Simulation summary

Cd5ZnS4Te2 in #25 | r²SCAN | harmonic mean of the directional hole effective masses 0.296 m_e
strontium silver sulfide SrAg2S2 in #164 | GGA-PBEsol | harmonic mean of the directional hole effective masses 0.312 m_e | polycrystalline shear modulus in the Voigt-Reuss-Hill approximation 26.53 GPa | E_VRH 70.19 GPa | C11 108.6 GPa | C12 47.60 GPa
AgBC4P4 in #215 | GGA-PBEsol (remark: doubtful) | harmonic mean of the directional hole effective masses 1.327 m_e
Rb2AgRhCl6 in P-3m1 | r²SCAN+D3(BJ)-ATM | harmonic mean of the directional hole effective masses 2.460 m_e
magnesium beryllium selenide MgBeSe2 in #122 | DFT-LDA | harmonic mean of the directional hole effective masses 0.480 m_e
Ge3ZnO4 in Pm | rVV10 | harmonic mean of the directional hole effective masses 0.727 m_e | polycrystalline shear modulus in the Voigt-Reuss-Hill approximation 17.49 GPa | E_VRH 43.57 GPa | max. Γ phonon freq. (computed cell) 605.0 1/cm | Poisson's ratio (Hill) 0.245
PbCdSTe in #160 | AM05 (remark: doubtful: the gap is so narrow that the bands may be inverted) | harmonic mean of the directional hole effective masses 0.443 m_e
LiZrRhPb intermetallic in #216 | rMS-RPBEl (remark: doubtful) | harmonic mean of the directional hole effective masses 0.886 m_e
BaGaTaO5 in C2/c | r²SCAN | harmonic mean of the directional hole effective masses 2.792 m_e
Th2S2SeH2 in #166, atomically thin sheet, 3 monolayers | rVV10 (remark: doubtful) | harmonic mean of the directional hole effective masses 0.990 m_e
Cs2Cu2Cd2SeS3 in #8 | r²SCAN | harmonic mean of the directional hole effective masses 1.431 m_e | polycrystalline shear modulus in the Voigt-Reuss-Hill approximation 9.08 GPa | E_VRH 23.96 GPa | Poisson's ratio (Hill) 0.319 | longitudinal acoustic velocity (polycrystalline average) 2.699 km/s | polycrystalline transverse sound velocity 1.390 km/s
tin oxide SnO in #29, atomically thin sheet, 2 monolayers | r²SCAN+SOC | harmonic mean of the directional hole effective masses 2.287 m_e